With binary-encounter-Bethe (BEB) theory on Hartree-Fock orbitals with an ωB97M-V threshold, we obtain for gaseous Ru(cod)(CO)3 (name: tricarbonyl(1,5-cyclooctadiene)ruthenium) (remark: not checked against measurements; Hartree-Fock's electronic state may differ from DFT's) a Maxwell-averaged electron ionisation rate coefficient ⟨σv⟩ at T_e = 2 eV of 9.7e-16 m³/s, a Maxwell-averaged electron ionisation rate coefficient ⟨σv⟩ at T_e = 3 eV of 6.4e-15 m³/s, a Maxwell-averaged electron ionisation rate coefficient ⟨σv⟩ at T_e = 5 eV of 3.8e-14 m³/s and a Maxwell-averaged electron ionisation rate coefficient ⟨σv⟩ at T_e = 10 eV of 2e-13 m³/s.
With binary-encounter-Bethe (BEB) theory on Hartree-Fock orbitals with an ωB97M-V threshold, we obtain for gaseous Si(nBu)F2 (name: butyldifluorosilicon) (remark: not checked against measurements) a Maxwell-averaged electron ionisation rate coefficient ⟨σv⟩ at T_e = 2 eV of 2.7e-16 m³/s, a Maxwell-averaged electron ionisation rate coefficient ⟨σv⟩ at T_e = 3 eV of 2.1e-15 m³/s, a Maxwell-averaged electron ionisation rate coefficient ⟨σv⟩ at T_e = 5 eV of 1.5e-14 m³/s and a Maxwell-averaged electron ionisation rate coefficient ⟨σv⟩ at T_e = 10 eV of 8.5e-14 m³/s.
With binary-encounter-Bethe (BEB) theory on Hartree-Fock orbitals with an ωB97M-V threshold, we obtain for gaseous GaHMe2 (name: hydridodimethylgallium) (remark: not checked against measurements) a Maxwell-averaged electron ionisation rate coefficient ⟨σv⟩ at T_e = 2 eV of 2.2e-16 m³/s, a Maxwell-averaged electron ionisation rate coefficient ⟨σv⟩ at T_e = 3 eV of 1.9e-15 m³/s, a Maxwell-averaged electron ionisation rate coefficient ⟨σv⟩ at T_e = 5 eV of 1.3e-14 m³/s and a Maxwell-averaged electron ionisation rate coefficient ⟨σv⟩ at T_e = 10 eV of 6.6e-14 m³/s.
Calculations on gaseous SOCl (name: chlorooxosulfur) with binary-encounter-Bethe (BEB) theory on Hartree-Fock orbitals with an ωB97M-V threshold (remark: not checked against measurements) yield a Maxwell-averaged electron ionisation rate coefficient ⟨σv⟩ at T_e = 2 eV of 1.1e-16 m³/s, a Maxwell-averaged electron ionisation rate coefficient ⟨σv⟩ at T_e = 3 eV of 1e-15 m³/s, a Maxwell-averaged electron ionisation rate coefficient ⟨σv⟩ at T_e = 5 eV of 7.6e-15 m³/s and a Maxwell-averaged electron ionisation rate coefficient ⟨σv⟩ at T_e = 10 eV of 4.4e-14 m³/s.
With binary-encounter-Bethe (BEB) theory on Hartree-Fock orbitals with an ωB97M-V threshold, we obtain for gaseous TeOCl (name: chlorooxotellurium) (remark: not checked against measurements) a Maxwell-averaged electron ionisation rate coefficient ⟨σv⟩ at T_e = 2 eV of 2.4e-16 m³/s, a Maxwell-averaged electron ionisation rate coefficient ⟨σv⟩ at T_e = 3 eV of 1.9e-15 m³/s, a Maxwell-averaged electron ionisation rate coefficient ⟨σv⟩ at T_e = 5 eV of 1.2e-14 m³/s and a Maxwell-averaged electron ionisation rate coefficient ⟨σv⟩ at T_e = 10 eV of 6.1e-14 m³/s.
Calculations on gaseous NiCl2(AsH3) (name: (arsine)dichloronickel) with binary-encounter-Bethe (BEB) theory on Hartree-Fock orbitals with an ωB97M-V threshold (remark: not checked against measurements; its ionization threshold is unsure; Hartree-Fock's electronic state may differ from DFT's) yield a Maxwell-averaged electron ionisation rate coefficient ⟨σv⟩ at T_e = 2 eV of 2.7e-16 m³/s, a Maxwell-averaged electron ionisation rate coefficient ⟨σv⟩ at T_e = 3 eV of 2.5e-15 m³/s, a Maxwell-averaged electron ionisation rate coefficient ⟨σv⟩ at T_e = 5 eV of 1.8e-14 m³/s and a Maxwell-averaged electron ionisation rate coefficient ⟨σv⟩ at T_e = 10 eV of 9.5e-14 m³/s.
With binary-encounter-Bethe (BEB) theory on Hartree-Fock orbitals with an ωB97M-V threshold, we obtain for gaseous AlHI (name: hydridoiodoaluminium) (remark: not checked against measurements) a Maxwell-averaged electron ionisation rate coefficient ⟨σv⟩ at T_e = 2 eV of 7.5e-16 m³/s, a Maxwell-averaged electron ionisation rate coefficient ⟨σv⟩ at T_e = 3 eV of 4.6e-15 m³/s, a Maxwell-averaged electron ionisation rate coefficient ⟨σv⟩ at T_e = 5 eV of 2.3e-14 m³/s and a Maxwell-averaged electron ionisation rate coefficient ⟨σv⟩ at T_e = 10 eV of 9.2e-14 m³/s.
Calculations on gaseous Zn(SH)2 (name: bis(sulfanyl)zinc) with binary-encounter-Bethe (BEB) theory on Hartree-Fock orbitals with an ωB97M-V threshold (remark: not checked against measurements) yield a Maxwell-averaged electron ionisation rate coefficient ⟨σv⟩ at T_e = 2 eV of 4.3e-16 m³/s, a Maxwell-averaged electron ionisation rate coefficient ⟨σv⟩ at T_e = 3 eV of 3.3e-15 m³/s, a Maxwell-averaged electron ionisation rate coefficient ⟨σv⟩ at T_e = 5 eV of 1.9e-14 m³/s and a Maxwell-averaged electron ionisation rate coefficient ⟨σv⟩ at T_e = 10 eV of 8.7e-14 m³/s.
Calculations on gaseous AlI2 (name: aluminium diiodide) with binary-encounter-Bethe (BEB) theory on Hartree-Fock orbitals with an ωB97M-V threshold (remark: not checked against measurements) yield a Maxwell-averaged electron ionisation rate coefficient ⟨σv⟩ at T_e = 2 eV of 9.2e-16 m³/s, a Maxwell-averaged electron ionisation rate coefficient ⟨σv⟩ at T_e = 3 eV of 6.1e-15 m³/s, a Maxwell-averaged electron ionisation rate coefficient ⟨σv⟩ at T_e = 5 eV of 3.2e-14 m³/s and a Maxwell-averaged electron ionisation rate coefficient ⟨σv⟩ at T_e = 10 eV of 1.3e-13 m³/s.
Calculations on gaseous ClOF (name: fluorooxochlorine) with binary-encounter-Bethe (BEB) theory on Hartree-Fock orbitals with an ωB97M-V threshold (remark: not checked against measurements) yield a Maxwell-averaged electron ionisation rate coefficient ⟨σv⟩ at T_e = 2 eV of 5.5e-17 m³/s, a Maxwell-averaged electron ionisation rate coefficient ⟨σv⟩ at T_e = 3 eV of 5.1e-16 m³/s, a Maxwell-averaged electron ionisation rate coefficient ⟨σv⟩ at T_e = 5 eV of 3.9e-15 m³/s and a Maxwell-averaged electron ionisation rate coefficient ⟨σv⟩ at T_e = 10 eV of 2.5e-14 m³/s.
With binary-encounter-Bethe (BEB) theory on Hartree-Fock orbitals with an ωB97M-V threshold, we obtain for gaseous YCp (name: (cyclopentadienyl)yttrium) (remark: not checked against measurements; Hartree-Fock's electronic state may differ from DFT's; a ground state's spin is unsure) a Maxwell-averaged electron ionisation rate coefficient ⟨σv⟩ at T_e = 2 eV of 5.4e-15 m³/s, a Maxwell-averaged electron ionisation rate coefficient ⟨σv⟩ at T_e = 3 eV of 1.9e-14 m³/s, a Maxwell-averaged electron ionisation rate coefficient ⟨σv⟩ at T_e = 5 eV of 6e-14 m³/s and a Maxwell-averaged electron ionisation rate coefficient ⟨σv⟩ at T_e = 10 eV of 1.8e-13 m³/s.
With binary-encounter-Bethe (BEB) theory on Hartree-Fock orbitals with an ωB97M-V threshold, we obtain for gaseous CMe4 (name: neopentane) (remark: not checked against measurements) a Maxwell-averaged electron ionisation rate coefficient ⟨σv⟩ at T_e = 2 eV of 2.1e-16 m³/s, a Maxwell-averaged electron ionisation rate coefficient ⟨σv⟩ at T_e = 3 eV of 2.1e-15 m³/s, a Maxwell-averaged electron ionisation rate coefficient ⟨σv⟩ at T_e = 5 eV of 1.6e-14 m³/s and a Maxwell-averaged electron ionisation rate coefficient ⟨σv⟩ at T_e = 10 eV of 9e-14 m³/s.
With binary-encounter-Bethe (BEB) theory on Hartree-Fock orbitals with an ωB97M-V threshold, we obtain for gaseous PMe2(NCO) (name: (isocyanato)dimethylphosphine) (remark: not checked against measurements) a Maxwell-averaged electron ionisation rate coefficient ⟨σv⟩ at T_e = 2 eV of 3.3e-16 m³/s, a Maxwell-averaged electron ionisation rate coefficient ⟨σv⟩ at T_e = 3 eV of 2.4e-15 m³/s, a Maxwell-averaged electron ionisation rate coefficient ⟨σv⟩ at T_e = 5 eV of 1.5e-14 m³/s and a Maxwell-averaged electron ionisation rate coefficient ⟨σv⟩ at T_e = 10 eV of 8.2e-14 m³/s.
With binary-encounter-Bethe (BEB) theory on Hartree-Fock orbitals with an ωB97M-V threshold, we obtain for gaseous InMe(Me-amd) (name: (N,N'-dimethylacetamidinato)(methyl)indium) (remark: not checked against measurements) a Maxwell-averaged electron ionisation rate coefficient ⟨σv⟩ at T_e = 2 eV of 1.3e-15 m³/s, a Maxwell-averaged electron ionisation rate coefficient ⟨σv⟩ at T_e = 3 eV of 6.6e-15 m³/s, a Maxwell-averaged electron ionisation rate coefficient ⟨σv⟩ at T_e = 5 eV of 3.3e-14 m³/s and a Maxwell-averaged electron ionisation rate coefficient ⟨σv⟩ at T_e = 10 eV of 1.5e-13 m³/s.
Calculations on gaseous ZnH(OH) (name: hydrido(hydroxo)zinc) with binary-encounter-Bethe (BEB) theory on Hartree-Fock orbitals with an ωB97M-V threshold (remark: not checked against measurements) yield a Maxwell-averaged electron ionisation rate coefficient ⟨σv⟩ at T_e = 2 eV of 9.5e-17 m³/s, a Maxwell-averaged electron ionisation rate coefficient ⟨σv⟩ at T_e = 3 eV of 8.7e-16 m³/s, a Maxwell-averaged electron ionisation rate coefficient ⟨σv⟩ at T_e = 5 eV of 6e-15 m³/s and a Maxwell-averaged electron ionisation rate coefficient ⟨σv⟩ at T_e = 10 eV of 3.2e-14 m³/s.
With binary-encounter-Bethe (BEB) theory on Hartree-Fock orbitals with an ωB97M-V threshold, we obtain for gaseous WCp(CO) (name: carbonyl(cyclopentadienyl)tungsten) (remark: not checked against measurements; Hartree-Fock's electronic state may differ from DFT's; a ground state's spin is unsure) a Maxwell-averaged electron ionisation rate coefficient ⟨σv⟩ at T_e = 2 eV of 1.2e-15 m³/s, a Maxwell-averaged electron ionisation rate coefficient ⟨σv⟩ at T_e = 3 eV of 6.6e-15 m³/s, a Maxwell-averaged electron ionisation rate coefficient ⟨σv⟩ at T_e = 5 eV of 3.2e-14 m³/s and a Maxwell-averaged electron ionisation rate coefficient ⟨σv⟩ at T_e = 10 eV of 1.4e-13 m³/s.
With binary-encounter-Bethe (BEB) theory on Hartree-Fock orbitals with an ωB97M-V threshold, we obtain for gaseous SeO2Cl (name: chlorodioxoselenium) (remark: not checked against measurements; its ionization threshold is unsure) a Maxwell-averaged electron ionisation rate coefficient ⟨σv⟩ at T_e = 2 eV of 7.8e-17 m³/s, a Maxwell-averaged electron ionisation rate coefficient ⟨σv⟩ at T_e = 3 eV of 8.7e-16 m³/s, a Maxwell-averaged electron ionisation rate coefficient ⟨σv⟩ at T_e = 5 eV of 7.3e-15 m³/s and a Maxwell-averaged electron ionisation rate coefficient ⟨σv⟩ at T_e = 10 eV of 4.6e-14 m³/s.
With binary-encounter-Bethe (BEB) theory on Hartree-Fock orbitals with an ωB97M-V threshold, we obtain for gaseous WPhF5 (name: pentafluoro(phenyl)tungsten) (remark: not checked against measurements; Hartree-Fock's electronic state may differ from DFT's) a Maxwell-averaged electron ionisation rate coefficient ⟨σv⟩ at T_e = 2 eV of 3e-16 m³/s, a Maxwell-averaged electron ionisation rate coefficient ⟨σv⟩ at T_e = 3 eV of 2.4e-15 m³/s, a Maxwell-averaged electron ionisation rate coefficient ⟨σv⟩ at T_e = 5 eV of 1.7e-14 m³/s and a Maxwell-averaged electron ionisation rate coefficient ⟨σv⟩ at T_e = 10 eV of 1e-13 m³/s.
With binary-encounter-Bethe (BEB) theory on Hartree-Fock orbitals with an ωB97M-V threshold, we obtain for gaseous SiMe2(NH2) (name: amidodimethylsilicon) (remark: not checked against measurements) a Maxwell-averaged electron ionisation rate coefficient ⟨σv⟩ at T_e = 2 eV of 8.2e-16 m³/s, a Maxwell-averaged electron ionisation rate coefficient ⟨σv⟩ at T_e = 3 eV of 4.1e-15 m³/s, a Maxwell-averaged electron ionisation rate coefficient ⟨σv⟩ at T_e = 5 eV of 2e-14 m³/s and a Maxwell-averaged electron ionisation rate coefficient ⟨σv⟩ at T_e = 10 eV of 9e-14 m³/s.
With binary-encounter-Bethe (BEB) theory on Hartree-Fock orbitals with an ωB97M-V threshold, we obtain for gaseous RuOCl2 (name: dichlorooxoruthenium) (remark: not checked against measurements; Hartree-Fock's electronic state may differ from DFT's; a ground state's spin is unsure) a Maxwell-averaged electron ionisation rate coefficient ⟨σv⟩ at T_e = 2 eV of 1.5e-16 m³/s, a Maxwell-averaged electron ionisation rate coefficient ⟨σv⟩ at T_e = 3 eV of 1.6e-15 m³/s, a Maxwell-averaged electron ionisation rate coefficient ⟨σv⟩ at T_e = 5 eV of 1.2e-14 m³/s and a Maxwell-averaged electron ionisation rate coefficient ⟨σv⟩ at T_e = 10 eV of 7e-14 m³/s.
Calculations on gaseous TiCpCl2 (name: dichloro(cyclopentadienyl)titanium) with binary-encounter-Bethe (BEB) theory on Hartree-Fock orbitals with an ωB97M-V threshold (remark: not checked against measurements; Hartree-Fock's electronic state may differ from DFT's) yield a Maxwell-averaged electron ionisation rate coefficient ⟨σv⟩ at T_e = 2 eV of 7e-16 m³/s, a Maxwell-averaged electron ionisation rate coefficient ⟨σv⟩ at T_e = 3 eV of 4.8e-15 m³/s, a Maxwell-averaged electron ionisation rate coefficient ⟨σv⟩ at T_e = 5 eV of 2.8e-14 m³/s and a Maxwell-averaged electron ionisation rate coefficient ⟨σv⟩ at T_e = 10 eV of 1.4e-13 m³/s.
Calculations on gaseous HfCl3(NMe2) (name: trichloro(dimethylamido)hafnium) with binary-encounter-Bethe (BEB) theory on Hartree-Fock orbitals with an ωB97M-V threshold (remark: not checked against measurements; Hartree-Fock's electronic state may differ from DFT's) yield a Maxwell-averaged electron ionisation rate coefficient ⟨σv⟩ at T_e = 2 eV of 3.5e-16 m³/s, a Maxwell-averaged electron ionisation rate coefficient ⟨σv⟩ at T_e = 3 eV of 3.2e-15 m³/s, a Maxwell-averaged electron ionisation rate coefficient ⟨σv⟩ at T_e = 5 eV of 2.3e-14 m³/s and a Maxwell-averaged electron ionisation rate coefficient ⟨σv⟩ at T_e = 10 eV of 1.3e-13 m³/s.
Calculations on gaseous MgH(NEtMe) (name: (ethylmethylamido)hydridomagnesium) with binary-encounter-Bethe (BEB) theory on Hartree-Fock orbitals with an ωB97M-V threshold (remark: not checked against measurements) yield a Maxwell-averaged electron ionisation rate coefficient ⟨σv⟩ at T_e = 2 eV of 7.9e-16 m³/s, a Maxwell-averaged electron ionisation rate coefficient ⟨σv⟩ at T_e = 3 eV of 4.5e-15 m³/s, a Maxwell-averaged electron ionisation rate coefficient ⟨σv⟩ at T_e = 5 eV of 2.4e-14 m³/s and a Maxwell-averaged electron ionisation rate coefficient ⟨σv⟩ at T_e = 10 eV of 1.1e-13 m³/s.
With binary-encounter-Bethe (BEB) theory on Hartree-Fock orbitals with an ωB97M-V threshold, we obtain for gaseous AlBr3(NCMe) (name: (acetonitrile)tribromoaluminium) (remark: not checked against measurements) a Maxwell-averaged electron ionisation rate coefficient ⟨σv⟩ at T_e = 2 eV of 6.8e-16 m³/s, a Maxwell-averaged electron ionisation rate coefficient ⟨σv⟩ at T_e = 3 eV of 5.5e-15 m³/s, a Maxwell-averaged electron ionisation rate coefficient ⟨σv⟩ at T_e = 5 eV of 3.4e-14 m³/s and a Maxwell-averaged electron ionisation rate coefficient ⟨σv⟩ at T_e = 10 eV of 1.6e-13 m³/s.